{"formula": "Cu3AgZn2Si2Se8", "sg": "C2", "xc": "HSE06", "formation energy [eV/atom]": -0.53}
{"formula": "Mg3Ag2P2Se", "sg": "P4/mmm", "xc": "PBEsol", "formation energy [eV/atom]": -0.46}
{"formula": "L12 Ni3Sn", "case": "(001) biaxial strain, ε = +1%", "xc": "WC", "remark": "doubtful: the average over energy may be far from the value at the Fermi level itself, and can even change the other way", "density of states within about 0.2 eV of the Fermi level [states/eV per atom]": 0.695}
{"formula": "MnCo3Fe2Ni2", "sg": "P-4m2", "xc": "LDA", "remark": "not the ground state; doubtful", "volume [Å³/atom]": 10.1}
{"formula": "Sr2TaO4", "sg": "I4/mmm", "xc": "WC", "density of states within about 0.2 eV of the Fermi level [states/eV per atom]": 0.371}
{"formula": "SnHg5S6", "sg": "P2/m", "xc": "PET-OMat-S (machine-learned potential)", "lowest optical phonon at the zone centre (negative if imaginary) [cm⁻¹]": -163.9}
{"formula": "W2Pt3", "sg": "I4/mmm", "xc": "PBEsol", "density of states within about 0.2 eV of the Fermi level [states/eV per atom]": 0.770}
{"formula": "Fe2NiZnP", "sg": "P4/mmm", "xc": "PBEsol+SOC", "remark": "not the ground state", "density of states within about 0.2 eV of the Fermi level [states/eV per atom]": 0.829, "largest spin moment on one atom [μB]": 1.953, "largest orbital moment on one atom, in size [μB]": 0.020}
{"formula": "CuSbAs", "sg": "P213", "case": "at a pressure of 1 GPa", "xc": "r²SCAN", "lattice constant a [Å]": 6.159, "density [g/cm³]": 7.400, "mean distance to the nearest neighbour [Å]": 2.529, "mean distance from the Cu site to its 6 nearest neighbours [Å]": 2.557}
{"formula": "ScAl6GaN8", "sg": "P3m1", "case": "under uniaxial strain of +1.2% in the [0001] direction", "xc": "HSE06", "theoretical band gap [eV]": 3.86}
{"formula": "SnGe3Se3Te", "sg": "Pm", "xc": "rev-vdW-DF2", "bulk modulus [GPa]": 28}
{"formula": "AgCd2AlS4", "sg": "I-42m", "xc": "PBEsol", "theoretical smallest direct gap [eV]": 1.285}
{"formula": "YScN2", "sg": "C2/m", "case": "uniaxial [010] strain of -4.5%, laterally clamped", "xc": "HSE06", "theoretical band gap [eV]": 0.78}
{"formula": "Hf3PAs", "sg": "Cmcm", "xc": "SevenNet-l3i5 (machine-learned potential)", "remark": "doubtful: it relaxed to a cell whose proportions differ from the given one's by over 8%; without LO-TO splitting", "highest zone-center phonon frequency [cm-1]": 326}
{"formula": "InSn2TaO6", "sg": "Fm-3m", "xc": "PBEsol", "mean electron effective mass [m_e]": 0.25}
{"formula": "CaCoZn3", "sg": "Pm-3m", "case": "at a pressure of 15 GPa", "xc": "PBEsol+DMFT", "theoretical band gap [eV]": 0.00}